Computed values

According to r2SCAN with semicore states, an O atom (bonded to 2 In and 1 Ga at 1.88 to 2.14 Å) in amorphous InGaZnO4 of low density (5.24 g/cm³) (defect-free, quenched sample 6) (remark: such values missed their lab check; a learned potential made the glass; the sign means little, as η is near 1) has a C_Q(¹⁷O) of 3.98 MHz.
According to HSE06 on r2SCAN geometries, an O atom (bonded to 2 In and 2 Zn; 3.15 Å from the defect) at interstitial H (charge -1; as H on metal; nearest metals In at 1.9 Å, In at 1.9 Å, Zn at 3.0 Å, Ga at 3.3 Å and In at 3.4 Å) in In-Ga-Zn oxide (amorphous, 2:2:1 metal atomic ratio) (remark: such values missed their lab check; a learned potential made the glass; usually not the lowest form at this charge) has a C_Q(¹⁷O) of 3.01 MHz.
According to DFT-r2SCAN, an O atom (bonded to 2 Ga and 1 Zn at 1.79 to 2.17 Å) in a-Ga-Zn-O (cation ratio Ga:Zn = 2:1) (defect-free, quenched sample 2) (remark: such values missed their lab check; a learned potential made the glass) has a C_Q(¹⁷O) of 4.27 MHz and an electric-field-gradient (EFG) asymmetry η of 0.75.
According to LAK on r2SCAN geometries, an O atom (bonded to 1 In, 1 Ga and 1 Zn; to 1 In, 1 Ga and 2 Zn without the defect; 3.92 Å from the defect) at an O vacancy holding two H (charge +2; as one H on metal and a hydroxyl; the missing O was bonded to 3 In; nearest metals In at 1.9 Å, In at 2.1 Å, In at 2.3 Å, In at 3.1 Å and Ga at 3.3 Å) in In-Ga-Zn oxide (amorphous, 2:1:1 metal atomic ratio) (remark: such values missed their lab check; a learned potential made the glass) has a C_Q(¹⁷O) of 4.53 MHz.
According to HSE06 on r2SCAN geometries, an O atom (bonded to 2 In and 1 Ga; 3.27 Å from the defect) at an O vacancy holding two H (charge +2; as one H on metal and a hydroxyl; the missing O was bonded to 3 In; nearest metals In at 2.1 Å, In at 2.5 Å, Zn at 2.8 Å, In at 2.9 Å and Zn at 3.4 Å) in In-Ga-Zn oxide (amorphous, 4:2:3 metal atomic ratio) (remark: such values missed their lab check; a learned potential made the glass) has a C_Q(¹⁷O) of 5.51 MHz.
According to HSE06 on r2SCAN geometries, an O atom (bonded to 3 Ga; 1.85 Å from the defect) at an O vacancy (charge +2; the missing O was bonded to 3 Ga; nearest metals Ga at 1.8 Å, Ga at 2.2 Å, Ga at 2.4 Å, Ga at 2.4 Å and Ga at 3.2 Å) in am-Ga2O3 (remark: such values missed their lab check; a learned potential made the glass; includes a lasting rearrangement of the glass) has a C_Q(¹⁷O) of 6.51 MHz.
At the HSE06 on r2SCAN geometries level, an O atom (bonded to 1 In and 3 Zn; 3.80 Å from the defect) at an O vacancy (charge +2; the missing O was bonded to 3 In and 1 Zn; nearest metals In at 2.0 Å, In at 2.2 Å, In at 2.6 Å, Zn at 2.8 Å and Zn at 2.9 Å) in a-In-Zn-O (cation ratio In:Zn = 1:3) (remark: such values missed their lab check; a learned potential made the glass; includes a lasting rearrangement of the glass) shows a C_Q(¹⁷O) of 2.32 MHz.
At the HSE06 on r2SCAN geometries level, an O atom (bonded to 3 In and 1 Ga at 1.84 to 2.33 Å) in In-Ga-Zn oxide (amorphous, 10:1:1 metal atomic ratio) (defect-free, quenched sample 1) (remark: such values missed their lab check; a learned potential made the glass) shows a C_Q(¹⁷O) of 2.51 MHz.
At the LAK on r2SCAN geometries level, an O atom (bonded to 2 In and 2 Zn; 3.57 Å from the defect) at interstitial H (charge +1; as a hydroxyl; nearest metals Zn at 2.5 Å, Zn at 2.5 Å, In at 2.6 Å, Zn at 2.7 Å and In at 2.7 Å) in In-Ga-Zn oxide (amorphous, 1:1:4 metal atomic ratio) (remark: such values missed their lab check; a learned potential made the glass; includes a lasting rearrangement of the glass) shows a C_Q(¹⁷O) of -2.14 MHz.
At the DFT-r2SCAN level, an O atom (bonded to 1 In and 2 Ga; 3.34 Å from the defect) at an O vacancy holding one H (charge -1; as H on metal; the missing O was bonded to 2 In and 2 Ga; nearest metals Ga at 2.0 Å, In at 2.1 Å, In at 2.2 Å, Ga at 2.2 Å and In at 3.5 Å) in amorphous In-Ga-Zn oxide (In:Ga:Zn = 3:2:1) (remark: such values missed their lab check; a learned potential made the glass; metals trap two of the electrons, and in HSE06 such forms are almost never as stable as charge +1) shows a C_Q(¹⁷O) of 3.33 MHz and an electric-field-gradient (EFG) asymmetry η of 0.34.
At the HSE06 on r2SCAN geometries level, an O atom (neighbours Ga at 1.82 Å (which has 4 O), Zn at 1.98 Å (4 O), Zn at 2.16 Å (4 O), Zn at 2.19 Å (5 O); 2.8 Å from the defect) at an O vacancy holding one H (charge +1; as H on metal; the missing O was bonded to 2 Ga and 2 Zn; nearest metals Ga at 1.9 Å, Zn at 2.1 Å, Zn at 2.5 Å, Ga at 3.0 Å and Zn at 3.1 Å) in amorphous In-Ga-Zn oxide (In:Ga:Zn = 1:3:6) (remark: such values missed their lab check; a learned potential made the glass; the sign means little, as η is near 1) shows a C_Q(¹⁷O) of -3.12 MHz and an electric-field-gradient (EFG) asymmetry η of 0.98.
At the r2SCAN with semicore states level, an O atom (bonded to 3 Ga at 1.86 to 1.99 Å) in amorphous In-Ga-Zn oxide (In:Ga:Zn = 1:3:2) (defect-free, quenched sample 3) (remark: such values missed their lab check; a learned potential made the glass) shows a C_Q(¹⁷O) of 4.70 MHz.
According to DFT-r2SCAN, an O atom (bonded to 1 In and 3 Zn; 3.02 Å from the defect) at an O vacancy (charge +2; the missing O was bonded to 1 In and 3 Zn; nearest metals Zn at 1.9 Å, In at 2.1 Å, Zn at 2.2 Å, Zn at 3.1 Å and Zn at 3.2 Å) in a-In-Zn-O (cation ratio In:Zn = 1:1) (remark: such values missed their lab check; a learned potential made the glass) has a C_Q(¹⁷O) of 1.46 MHz and an electric-field-gradient (EFG) asymmetry η of 0.78.
At the HSE06 on r2SCAN geometries level, an O atom (bonded to 2 In and 2 Zn; 3.98 Å from the defect) at an O vacancy holding one H (charge +1; as H on metal; the missing O was bonded to 3 In; nearest metals In at 2.0 Å, In at 2.3 Å, In at 2.5 Å, Zn at 3.6 Å and In at 3.7 Å) in In-Ga-Zn oxide (amorphous, 3:1:2 metal atomic ratio) (remark: such values missed their lab check; a learned potential made the glass) shows a C_Q(¹⁷O) of -2.89 MHz.
According to LAK on r2SCAN geometries, an O atom (bonded to 2 Ga and 1 Zn; 3.05 Å from the defect) at interstitial H (charge -1; as H on metal; nearest metals Zn at 1.6 Å, Zn at 1.8 Å, Zn at 2.6 Å, Ga at 2.9 Å and Zn at 3.2 Å) in a-Ga-Zn-O (cation ratio Ga:Zn = 1:5) (remark: such values missed their lab check; a learned potential made the glass; usually not the lowest form at this charge) has a C_Q(¹⁷O) of 5.13 MHz.
According to DFT-r2SCAN, an O atom (bonded to 1 In and 2 Ga; 3.78 Å from the defect) at an O vacancy holding two H (charge +2; as one H on metal and a hydroxyl; the missing O was bonded to 2 In, 1 Ga and 1 Zn; nearest metals Zn at 2.0 Å, Ga at 2.1 Å, In at 2.5 Å, In at 2.9 Å and Ga at 3.2 Å) in amorphous In-Ga-Zn oxide (In:Ga:Zn = 1:2:1) (remark: such values missed their lab check; a learned potential made the glass) has a C_Q(¹⁷O) of 5.55 MHz and an electric-field-gradient (EFG) asymmetry η of 0.08.